Calculated properties

Ni3B2 [No. 12] by PBEsol+DMFT -> long-time d-shell moment in the paramagnet (maximum over sites) 0.046 μB, instantaneous d-shell moment (maximum over sites) 1.058 μB, quasiparticle mass enhancement 1/Z 1.245
CrNb4N5 [No. 87], (0 0 1) surface plane, 8.6 Å thick film by PBEsol+DMFT -> long-time d-shell moment in the paramagnet (maximum over sites) 3.778 μB, instantaneous d-shell moment (maximum over sites) 3.905 μB
L12 TiCo3 [Pm-3m] by PBEsol+DMFT -> long-time d-shell moment in the paramagnet (maximum over sites) 0.367 μB, instantaneous d-shell moment (maximum over sites) 1.615 μB
RuPdGa2 [Cmmm] by PBEsol+DMFT -> long-time d-shell moment in the paramagnet (maximum over sites) 0.021 μB, instantaneous d-shell moment (maximum over sites) 1.431 μB, quasiparticle mass enhancement 1/Z 1.065
AlMn [No. 123], Ga_{Al}, with 25% gallium by PBEsol+DMFT -> long-time d-shell moment in the paramagnet (maximum over sites) 2.320 μB, instantaneous d-shell moment (maximum over sites) 2.804 μB
Cr3Zn2O8 [No. 12], (1 0 0) surface plane, 9.5 Å thick film by PBEsol+DMFT -> long-time d-shell moment in the paramagnet (maximum over sites) 2.013 μB, instantaneous d-shell moment (maximum over sites) 2.369 μB
MoV3Se8 [Pm], neutral B interstitial, 24-atom cell by PBEsol+DMFT -> long-time d-shell moment in the paramagnet (maximum over sites) 0.482 μB, instantaneous d-shell moment (maximum over sites) 1.944 μB
Mn2PbO6 [No. 162], vanadium-for-Mn substitution, 1 out of 6 by PBEsol+DMFT (remark: not the ground state) -> long-time d-shell moment in the paramagnet (maximum over sites) 2.835 μB, instantaneous d-shell moment (maximum over sites) 3.068 μB
perovskite TiGdO3, (0 0 1) surface plane, 5.3 Å thick film by PBEsol+DMFT -> long-time d-shell moment in the paramagnet (maximum over sites) 0.450 μB, instantaneous d-shell moment (maximum over sites) 1.339 μB, quasiparticle mass enhancement 1/Z 1.866
V2MnRu3 [P4/mmm] by PBEsol+DMFT (remark: not the ground state) -> long-time d-shell moment in the paramagnet (maximum over sites) 3.597 μB, instantaneous d-shell moment (maximum over sites) 3.761 μB
TcKCl3 [No. 9], Se_{Cl} (site 1 of 6), 1 out of 24 by PBEsol+DMFT -> long-time d-shell moment in the paramagnet (maximum over sites) 0.622 μB, instantaneous d-shell moment (maximum over sites) 1.772 μB
Ta3W4Mo [P4/mmm], Bi substituting for Ta (site 2 of 2), 1 in 12 by PBEsol+DMFT -> long-time d-shell moment in the paramagnet (maximum over sites) 0.075 μB, instantaneous d-shell moment (maximum over sites) 1.716 μB